TaMn2 Laves phase by r2SCAN meta-GGA -> maximum atomic magnetic moment μ_max 2.76 μB, μ0M 0.00 T, spin polarization ratio at the Fermi energy (absolute value) 0.00 %, energy gain of the FM state over the most stable alternative spin configuration -90 meV per magnetic atom
tetragonal silicon(IV) sulfide by r2SCAN meta-GGA -> calculated energy gap 3.53 eV